Computed values

At the r2SCAN meta-GGA level, a regular Si-Si bond with added H and Cl near the interface of nitrided SiO2 on Si(001) (1.2 Å from interface 1 on the Si side) (remark: one site in one model; this method missed its lab check) shows a Si-H bond length (charge state 0) of 1.506 Å, a harmonic Si-H stretch wavenumber (charge state 0) of 2035 cm-1, an anharmonic Si-H stretch wavenumber (charge state 0) of 1969 cm-1, a harmonic Si-D stretch wavenumber (charge state 0) of 1465 cm-1 and an anharmonic Si-D stretch wavenumber (charge state 0) of 1429 cm-1.
At the r2SCAN meta-GGA level, a Si vacancy with added 3 H near the interface of pseudomorphic Si0.75Ge0.25 on Si(001) (3.4 Å from interface 1 on the Si side) (remark: one site in one model; this method missed its lab check) shows a Si-H bond length (charge state 0) of 1.480 Å, a harmonic Si-H stretch wavenumber (charge state 0) of 2215 cm-1, an anharmonic Si-H stretch wavenumber (charge state 0) of 2130 cm-1, a harmonic Si-D stretch wavenumber (charge state 0) of 1594 cm-1 and an anharmonic Si-D stretch wavenumber (charge state 0) of 1550 cm-1.